DFT results

compound  symmetry  case  functional  azimuthally averaged tensile surface stress [N/m]
SmRu2B2  Fddd  (111) surface, ending in Sm over B  r2SCAN meta-GGA  1.4
ZrRhP(001)  Pnma  Rh-terminated, with P beneath  r2SCAN meta-GGA  1.9
CuAu-type NiPt(101)  -  NiPt-terminated, with NiPt beneath  r2SCAN meta-GGA  2.3
Ag2CdGeS4  I-42m  (001) surface, ending in half a plane of Ag over 2 S  r2SCAN meta-GGA  -0.1
Sc₂GeS(101̄4)  R3̄m  Sc₂GeS-terminated, with Sc₂GeS beneath  r2SCAN meta-GGA  1.8
Cu3Au-type ScIr₃(111)  -  ScIr₃-terminated, with ScIr₃ beneath  r2SCAN meta-GGA  2.8
cubic RbCdF₃(110)  -  terminated by half a plane of F, with RbCdF beneath  r2SCAN meta-GGA  0.3
La₃TiBi₅(101̄1)  P6₃/mcm  terminated by half a plane of TiBi₂, with La beneath  r²SCAN+rVV10  1.4
C₆H₆O₄(102̄)  P2₁/m  terminated by half a plane of H, with H (out of CH), C (out of C₂O), O (out of H₂O), O (out of C₂H₂O), C₂H₂ (out of C₂H₂O), 2 H (out of H₂O), CO (out of C₂O), C (out of CH), CO, half a plane of H and CO beneath  r²SCAN+rVV10  0.0
V6SiSb  Pm-3  (110) surface, ending in half a plane of V over V  r2SCAN meta-GGA  0.6
GeVTe₃(012̄)  P1̄  Te-terminated, with Ge beneath  r²SCAN+rVV10  0.4
Ba₂AlS₄(010)  P1̄  Ba-terminated, with Ba and 3 S beneath  r²SCAN+rVV10  0.1
Hf2Ag  I4/mmm  (103) surface, ending in Hf2Ag over Hf2Ag  r2SCAN meta-GGA  2.0
C11b Zr₂Pd(101)  -  terminated by half a plane of Pd, with Zr beneath  r2SCAN meta-GGA  1.4
rocksalt GeSe(111)  -  terminated by half a plane of Ge, with Se beneath  r2SCAN meta-GGA  0.1
Cd3ZnS4  P-43m  (100) surface, ending in half a plane of Cd over 2 S  r2SCAN meta-GGA  -0.2
CdPo(100)  F4̄3m  terminated by half a plane of Cd, with Po beneath  r²SCAN+rVV10  0.3
Hf₅Si₃(101̄1)  P6₃/mcm  terminated by half a plane of Hf, with Si beneath  r2SCAN meta-GGA  2.5
Y2Co2Cu  Immm  (101) surface, ending in half a plane of Cu over Y  r2SCAN meta-GGA  2.2
Li₄NbO₄(001)  I4/m  Li₄NbO₄-terminated, with Li₄NbO₄ beneath  r2SCAN meta-GGA  0.8
SbTe2Se6  C2/m  (10-1) surface, ending in Se over Se, Te, Se and Sb  r²SCAN+rVV10  0.2
Ba4CoNbO8  Cmmm  (110) surface, ending in half a plane of Co over BaO  r²SCAN+U  -0.2
CaMg₅As₄(101̄2)  P3̄m1  Mg-terminated, with Mg and As beneath  r2SCAN meta-GGA  0.8
CaSnP(100)  P4/nmm  CaSnP-terminated, with CaSnP beneath  r²SCAN+rVV10  0.5